- Bi4GeSe7 in P-3m1, (0001) surface plane: RPBE hydrogen adsorption energy calculated with the RPBE functional 0.83 eV
- Pt3Ag2P in P4332: RPBE hydrogen adsorption energy calculated with the RPBE functional -0.30 eV
- KTi5Se8 in C2/m, (20-1) surface plane, slab: large: RPBE hydrogen adsorption energy calculated with the RPBE functional 0.57 eV, sulfur adsorption energy calculated with the RPBE functional -0.34 eV, hydrogen adsorption energy minus sulfur adsorption energy calculated with the RPBE functional 0.91 eV
- NiHg3 in Fmmm, (010) surface plane, slab: large: RPBE (remark: relaxed again to a volume 10% larger than its try's) hydrogen adsorption energy calculated with the RPBE functional 0.25 eV
- Ta16Au3C8Sb3 in Imm2, (010) surface plane, slab: large: RPBE hydrogen adsorption energy calculated with the RPBE functional 0.51 eV
- Nd3AlBr3 in Pm-3m, (100) surface plane: RPBE hydrogen adsorption energy calculated with the RPBE functional -0.13 eV
- Pd6AsS in P21/m, (111) surface plane: RPBE hydrogen adsorption energy calculated with the RPBE functional -0.17 eV
- RuSbAs in P212121, (102) surface plane: RPBE hydrogen adsorption energy calculated with the RPBE functional -0.18 eV
- RhGeP in Pmn21, (110) surface plane: RPBE hydrogen adsorption energy calculated with the RPBE functional -0.41 eV, sulfur adsorption energy calculated with the RPBE functional -0.50 eV, hydrogen adsorption energy minus sulfur adsorption energy calculated with the RPBE functional 0.08 eV
- CaZr2ON2 in P4/nmm, (001) surface plane, slab: large: RPBE hydrogen adsorption energy calculated with the RPBE functional -0.29 eV
- ScPtP in P-62m, (11-21) surface: RPBE hydrogen adsorption energy calculated with the RPBE functional -0.31 eV
- BiInS2 in P21/m, (100) surface plane: RPBE (remark: relaxed again to a volume 10% larger than its try's) hydrogen adsorption energy calculated with the RPBE functional 0.47 eV
- Zr8Ge8Sb2AsTe5 in Pmm2, (001) surface plane: RPBE hydrogen adsorption energy calculated with the RPBE functional 0.66 eV, adsorption energy of OH calculated with the RPBE functional 0.83 eV, H adsorption energy minus OH adsorption energy (RPBE) -0.17 eV
- MnP-type NiSi in Pnma, (011) surface, slab: large: RPBE hydrogen adsorption energy calculated with the RPBE functional -0.47 eV, sulfur adsorption energy calculated with the RPBE functional -0.88 eV, hydrogen adsorption energy minus sulfur adsorption energy calculated with the RPBE functional 0.41 eV
- IrIn3 in P42/mnm, (111) surface plane: RPBE hydrogen adsorption energy calculated with the RPBE functional -0.41 eV, sulfur adsorption energy calculated with the RPBE functional -0.82 eV, hydrogen adsorption energy minus sulfur adsorption energy calculated with the RPBE functional 0.42 eV
- hexagonal lanthanum sesquioxide, (01-11) surface plane: RPBE hydrogen adsorption energy calculated with the RPBE functional 1.14 eV